Simulation summary

With DD-RSH-CAM, we obtain for the Rh(Al) defect in YAG (yttrium aluminium garnet) (16a site, CN = 6 (O), d_avg = 1.92 Å) a shortest Rh–O bond length, q = +4 of 1.90 Å, a Rh displacement from the ideal lattice site, charge state +4 of 0.04 Å, a shortest Rh–O bond length, q = +2 of 1.91 Å, a Rh displacement from the ideal lattice site, charge state +2 of 0.00 Å, a shortest Rh–O bond length, q = +1 of 1.94 Å and a Rh displacement from the ideal lattice site, charge state +1 of 0.00 Å. With HSE, we obtain for a Rh atom occupying a Dy lattice site in cubic Dy2O3 (site 8a, first coordination shell 6 × O, average site–O distance 2.28 Å) a shortest Rh–O bond length, q = +2 of 1.98 Å, a Rh displacement from the ideal lattice site, charge state +2 of 0.00 Å, a shortest Rh–O bond length, q = +1 of 2.04 Å, a Rh displacement from the ideal lattice site, charge state +1 of 0.00 Å, a shortest Rh–O bond length, q = 0 of 2.12 Å and a Rh displacement from the ideal lattice site, charge state 0 of 0.00 Å. With HSE, we obtain for the Rh(Be) defect in wurtzite beryllium monoxide a shortest Rh–O bond length, q = -1 of 2.06 Å, a Rh displacement from the ideal lattice site, charge state -1 of 0.14 Å, a shortest Rh–O bond length, q = -2 of 2.04 Å, a Rh displacement from the ideal lattice site, charge state -2 of 0.26 Å, a shortest Rh–O bond length, q = -3 of 2.01 Å and a Rh displacement from the ideal lattice site, charge state -3 of 0.37 Å. Calculations on Rh on Pb's site in tetragonal PbTiO3 (P4mm) with r²SCAN (remark: this charge state isn't settled) yield a shortest Rh–O bond length, q = +2 of 1.92 Å, a Rh displacement from the ideal lattice site, charge state +2 of 0.72 Å, a shortest Rh–O bond length, q = +1 of 1.91 Å and a Rh displacement from the ideal lattice site, charge state +1 of 0.75 Å. Calculations on the Rh(Nb) defect in B-diniobium pentoxide with HSE (remark: this charge state isn't settled) yield a shortest Rh–O bond length, q = +4 of 1.74 Å, a Rh displacement from the ideal lattice site, charge state +4 of 0.62 Å, a shortest Rh–O bond length, q = +1 of 1.75 Å, a Rh displacement from the ideal lattice site, charge state +1 of 0.21 Å, a shortest Rh–O bond length, q = 0 of 1.75 Å and a Rh displacement from the ideal lattice site, charge state 0 of 0.20 Å. With r²SCAN, we obtain for the Rh(Li) defect in ferroelectric lithium metatantalate a shortest Rh–O bond length, q = +5 of 1.90 Å, a Rh displacement from the ideal lattice site, charge state +5 of 0.26 Å, a shortest Rh–O bond length, q = +4 of 1.89 Å, a Rh displacement from the ideal lattice site, charge state +4 of 0.26 Å, a shortest Rh–O bond length, q = +3 of 1.96 Å and a Rh displacement from the ideal lattice site, charge state +3 of 0.26 Å.